Formula; Symmetry; Theory; Width of the clear window above the lowest plasmon [eV]; Width of the hyperbolic range of photon energy [eV]; Chroma C*; Lightness L*; Redness a*; Yellowness b*
Al3PtLi2O6; R-3m; r²SCAN; 0.00; 1.17; 8; 42; 1; -8